MoIr3 (P63/mmc); rMS-RPBEl; DOS near E_F (about ±0.4 eV) 0.591 states/eV per atom
tetragonal Ba-Sr-Mg-Bi compound BaSrMg2Bi4 (I4mm); MACE-MPA-0 (machine-learned potential); E_form -0.62 eV atom⁻¹
orthorhombic Ni-Cu-Sn compound Ni3Cu3Sn2 (Pmmm), neutral nickel-site vacancy (next to 6 Cu, 2 Ni and 4 Sn), 32-atom cell; r2SCAN; DOS near E_F (about ±0.4 eV) 0.483 states/eV per atom
orthorhombic SiSn (Pnnm); MACE-MPA-0 (machine-learned potential); volume 27.3 A^3/atom